First-principles data

## ZnAlON [Pca2$_{1}$, no. 29], T/K = 300
r2SCAN results
ω at 50% κ$_{ph}$ accumulation: 80 cm⁻¹
ω at 90% κ$_{ph}$ accumulation: 305 cm⁻¹

## norsethite barium magnesium carbonate [R-3c, no. 167]
r2SCAN results
wavenumber of the most intense infrared band: 1447 cm⁻¹
band strength A of the most intense IR absorption: 5029 km/mol
total IR intensity: 7009 km/mol
highest longitudinal-optic (LO) polar mode frequency: 1575 cm⁻¹

## Ba$_{2}$Se$_{3}$S [P1, no. 1]
HSE06+SOC results
Seebeck coefficient S of the undoped material at 900 K: -786 μV/K

## Pt$_{6}$CuGa [Fm-3m, no. 225]
PBEsol+SOC results
T$_{c}$ (μ* = 0.10): 2.9 K
T$_{c}$ (μ* = 0.16): 1.3 K